Relaxed structures from a DFT study of the reaction PH3(g) + CH3* → PH2* + CH4(g) (exchange with a surface group; the molecule's H atom bonds to the surface group's C atom, and the rest of the molecule stays on the surface) at a surface Ga atom on otherwise clean GaSb(110)

They can include metastable forms and reference structures, such as a clean host or a free molecule. Learned potentials proposed many of the starting structures, and made any amorphous part.

A slab (CGa30H19PSb30), relaxed in r2SCAN+rVV10 with the first 24 atoms held:
81
Lattice="12.9505 0 0 0 12.2098 0 0 0 27.5" pbc="T T F"
H 2.158 3.586 6
H 6.475 3.586 6
H 10.792 3.586 6
H 2.158 9.691 6
H 6.475 9.691 6
H 10.792 9.691 6
H 0 0.906 6.122
H 4.317 0.906 6.122
H 8.634 0.906 6.122
H 0 7.011 6.122
H 4.317 7.011 6.122
H 8.634 7.011 6.122
Ga 0 0 7.404
Ga 4.317 0 7.404
Ga 8.634 0 7.404
Sb 2.158 4.579 7.404
Sb 6.475 4.579 7.404
Sb 10.792 4.579 7.404
Ga 0 6.105 7.404
Ga 4.317 6.105 7.404
Ga 8.634 6.105 7.404
Sb 2.158 10.684 7.404
Sb 6.475 10.684 7.404
Sb 10.792 10.684 7.404
Ga 2.16 2.964 9.501
Ga 6.474 2.977 9.52
Ga 10.792 2.974 9.522
Ga 2.163 9.075 9.518
Ga 6.471 9.072 9.513
Ga 10.791 9.073 9.513
Sb -0.001 1.443 9.577
Sb 4.32 1.443 9.577
Sb 8.631 1.451 9.57
Sb 4.316 7.544 9.588
Sb 0.002 7.552 9.575
Sb 8.632 7.552 9.577
Sb 2.167 4.494 11.663
Sb 6.476 4.487 11.704
Sb 10.786 4.488 11.707
Ga 4.328 6.028 11.741
Ga 8.629 6.024 11.717
Ga 12.947 6.012 11.702
Sb 2.162 10.568 11.719
Sb 6.481 10.571 11.704
Sb 10.781 10.583 11.697
Ga 0 12.1 11.701
Ga 4.323 12.1 11.7
Ga 8.626 12.118 11.694
Sb 4.35 1.468 13.831
Sb 8.616 1.472 13.83
Sb 12.926 1.474 13.83
Ga 2.164 2.94 13.803
Sb 12.948 7.572 13.83
Ga 10.766 3.014 13.924
Ga 6.481 3.056 13.948
Sb 4.334 7.496 13.924
Sb 8.625 7.548 13.888
Ga 2.202 9.071 13.938
Ga 6.448 9.084 13.919
Ga 10.784 9.098 13.908
Ga 0.002 11.69 15.503
Ga 4.35 11.69 15.518
Ga 8.626 11.687 15.509
Ga 8.604 5.538 15.588
Ga 12.793 5.791 15.747
Sb 2.22 4.599 15.855
Ga 4.52 6.038 16.148
Sb 6.461 4.242 16.308
Sb 10.764 4.226 16.292
Sb 2.17 10.433 16.253
Sb 6.488 10.38 16.272
Sb 10.797 10.401 16.25
H 2.038 3.526 17.175
H 3.473 7.816 17.698
P 0 7.117 17.82
C 4.293 7.103 17.801
H 0.905 8.201 17.896
H 5.207 7.662 18.011
H 11.773 7.728 18.294
H 4.09 6.435 18.641
H 0.375 6.377 18.961

A slab (CGa30H19PSb30), relaxed in r2SCAN+rVV10 with the first 24 atoms held:
81
Lattice="12.9505 0 0 0 12.2098 0 0 0 27.5" pbc="T T F"
H 2.158 3.586 6
H 6.475 3.586 6
H 10.792 3.586 6
H 2.158 9.691 6
H 6.475 9.691 6
H 10.792 9.691 6
H 0 0.906 6.122
H 4.317 0.906 6.122
H 8.634 0.906 6.122
H 0 7.011 6.122
H 4.317 7.011 6.122
H 8.634 7.011 6.122
Ga 0 0 7.404
Ga 4.317 0 7.404
Ga 8.634 0 7.404
Sb 2.158 4.579 7.404
Sb 6.475 4.579 7.404
Sb 10.792 4.579 7.404
Ga 0 6.105 7.404
Ga 4.317 6.105 7.404
Ga 8.634 6.105 7.404
Sb 2.158 10.684 7.404
Sb 6.475 10.684 7.404
Sb 10.792 10.684 7.404
Ga 2.162 2.959 9.497
Ga 6.47 2.972 9.516
Ga 10.792 2.967 9.517
Ga 2.167 9.079 9.522
Ga 6.473 9.075 9.517
Ga 10.789 9.078 9.516
Sb 0 1.44 9.58
Sb 4.319 1.436 9.579
Sb 8.629 1.449 9.573
Sb 4.318 7.545 9.588
Sb 0.002 7.559 9.569
Sb 8.634 7.551 9.576
Sb 2.169 4.491 11.661
Sb 6.473 4.483 11.698
Sb 10.789 4.48 11.704
Ga 4.328 6.03 11.742
Ga 8.63 6.011 11.707
Ga 12.948 6.006 11.689
Sb 2.162 10.569 11.725
Sb 6.482 10.574 11.708
Sb 10.778 10.589 11.701
Ga 0.001 12.101 11.708
Ga 4.323 12.101 11.705
Ga 8.626 12.126 11.705
Sb 4.357 1.436 13.838
Ga 2.188 2.929 13.797
Sb 12.948 7.604 13.809
Sb 8.615 1.474 13.853
Sb 12.947 1.456 13.855
Ga 6.466 3.046 13.935
Ga 10.787 2.995 13.917
Sb 4.331 7.507 13.922
Sb 8.615 7.547 13.864
Ga 6.449 9.095 13.928
Ga 10.764 9.103 13.911
Ga 2.212 9.098 13.961
Ga 12.758 5.65 15.505
Ga 0.006 11.66 15.53
Ga 8.635 11.672 15.523
Ga 8.605 5.553 15.566
Ga 4.333 11.829 15.733
Sb 2.21 4.617 15.856
Ga 4.527 6.069 16.152
Sb 10.752 4.234 16.312
Sb 6.459 4.262 16.283
Sb 2.165 10.396 16.283
Sb 6.489 10.371 16.26
Sb 10.792 10.373 16.264
H 1.953 3.529 17.151
P 4.448 0.929 17.842
C 4.318 7.097 17.826
H 3.431 7.73 17.789
H 5.196 7.727 17.975
H 5.652 1.563 18.205
H 3.534 1.955 18.17
H 4.232 6.405 18.666
H 4.266 0.092 18.961

A slab (Ga30H15PSb30), relaxed in r2SCAN+rVV10 with the first 24 atoms held:
76
Lattice="12.9505 0 0 0 12.2098 0 0 0 27.5" pbc="T T F"
H 2.158 3.586 6
H 6.475 3.586 6
H 10.792 3.586 6
H 2.158 9.691 6
H 6.475 9.691 6
H 10.792 9.691 6
H 0 0.906 6.122
H 4.317 0.906 6.122
H 8.634 0.906 6.122
H 0 7.011 6.122
H 4.317 7.011 6.122
H 8.634 7.011 6.122
Ga 0 0 7.404
Ga 4.317 0 7.404
Ga 8.634 0 7.404
Sb 2.158 4.579 7.404
Sb 6.475 4.579 7.404
Sb 10.792 4.579 7.404
Ga 0 6.105 7.404
Ga 4.317 6.105 7.404
Ga 8.634 6.105 7.404
Sb 2.158 10.684 7.404
Sb 6.475 10.684 7.404
Sb 10.792 10.684 7.404
Ga 2.159 2.961 9.499
Ga 6.476 2.97 9.519
Ga 10.795 2.973 9.517
Ga 2.152 9.079 9.522
Ga 6.477 9.075 9.515
Ga 10.795 9.076 9.516
Sb 0 1.44 9.58
Sb 4.319 1.439 9.58
Sb 8.637 1.45 9.569
Sb 0 7.547 9.585
Sb 4.315 7.557 9.571
Sb 8.635 7.553 9.575
Sb 2.151 4.493 11.661
Sb 6.484 4.487 11.703
Sb 10.796 4.48 11.7
Ga 4.322 6.009 11.694
Ga 8.645 6.018 11.709
Ga 12.939 6.025 11.732
Sb 2.155 10.565 11.727
Sb 6.487 10.585 11.699
Sb 10.785 10.578 11.706
Ga 4.315 12.099 11.709
Ga 8.636 12.125 11.698
Ga 12.946 12.103 11.709
Sb 4.328 1.464 13.845
Sb 8.645 1.474 13.839
Ga 2.142 2.938 13.801
Sb 4.324 7.6 13.82
Sb 12.914 1.455 13.852
Ga 6.481 3.008 13.92
Ga 10.782 3.049 13.943
Sb 12.93 7.501 13.909
Sb 8.651 7.551 13.872
Ga 6.504 9.112 13.921
Ga 10.819 9.096 13.925
Ga 2.102 9.083 13.959
Ga 4.505 5.65 15.525
Ga 0.009 11.662 15.535
Ga 4.315 11.665 15.512
Ga 8.64 11.678 15.512
Ga 8.676 5.548 15.569
Sb 2.101 4.615 15.863
Ga 12.728 6.034 16.116
Sb 6.521 4.235 16.313
Sb 10.801 4.234 16.306
Sb 2.17 10.381 16.297
Sb 6.481 10.387 16.268
Sb 10.79 10.383 16.273
H 2.301 3.525 17.16
P 0.119 7.293 18.071
H 11.68 7.517 18.264
H 0.11 6.12 18.88
